Computed values

PET-MAD-S 1.6 (machine-learned potential) predicts that ZrTiSi (P4/nmm) has a GH of 53.73 GPa, an isotropic Young's modulus in the Voigt–Reuss–Hill (VRH) scheme of 138.9 GPa, a total-energy difference E − E_P6̄2m of 19.28 meV atom⁻¹ and a ν (Hill average) of 0.293.
LDA predicts that AuAl (P4/nmm) has a density of states within about 0.4 eV of the Fermi energy of 0.274 states/eV per atom.
r2SCAN+D3(BJ)-ATM gives MgZrRu₄ (F4̄3m) a density of states within about 0.2 eV of the Fermi energy of 1.059 states/eV per atom.
MACE-MPA-0 (machine-learned potential) predicts that CoRu3 (C2/m) has an E_form of 0.16 eV atom⁻¹.